a-SiO2 with an OH site density of 4.1 sites/nm², reaction [C5H9O2]* + MoCl5 → Cl* + [C5H9O2]MoCl4 at a full inhibitor layer of pivalic acid (bound by tBuCOOH + OH* → C5H9O2* + H2O; 2.8 per nm²), supercell area 1.45 nm², p_gas = 10 Pa / transition-state theory on rev-vdW-DF2//r2SCAN+rVV10 (remark: not checked against measurements; an unconfirmed saddle; one patch of a glass that a learned potential made; the slab has a lower form; with estimated vibrations) / log10 of the net rate per site in s⁻¹, ignoring competing reactions (250 °C) -3.0 / log10 of the net rate per site in s⁻¹, ignoring competing reactions (400 °C) -2.5 / log10 of the net rate per site in s⁻¹, ignoring competing reactions (550 °C) -2.1
amorphous Si3N4 with 4.3 NH2 and 4.3 NH per nm², reaction RuO4 → RuO4* (in which the surface's Si-N bond parts) at a full inhibitor layer of CF3COOH (bound by CF3COOH + NH2* → C2O2F3* + NH3; 3.4 per nm²), 1.16 nm² cell, gas at 10 Pa / transition-state theory on optB88-vdW//r2SCAN+rVV10 (remark: not checked against measurements; from a constrained structure, not a true saddle; its edge-sharing tetrahedra may be unusually reactive; one patch of a glass that a learned potential made; the final products' energy is unknown; the slab has a lower form; with estimated vibrations) / log10 of the net rate per site in s⁻¹, ignoring competing reactions (150 °C) -36.6 / log10 of the net rate per site in s⁻¹, ignoring competing reactions (250 °C) -29.5 / log10 of the net rate per site in s⁻¹, ignoring competing reactions (350 °C) -24.6
clean (110) facet of W, reaction RuO4 → RuO3* + O*, supercell area 1.13 nm², p_gas = 10 Pa / transition-state theory on r2SCAN+rVV10 (remark: this method missed its lab check on sticking probabilities; a higher saddle may lie on the way; a lower, reacted state exists; an upper limit; no saddle was found; other bonds change too) / log10 of the net rate per site in s⁻¹, ignoring competing reactions (150 °C) 4.3 / log10 of the net rate per site in s⁻¹, ignoring competing reactions (250 °C) 4.3 / log10 of the net rate per site in s⁻¹, ignoring competing reactions (350 °C) 4.2 / log10 of the net rate per site in s⁻¹, ignoring competing reactions (450 °C) 4.2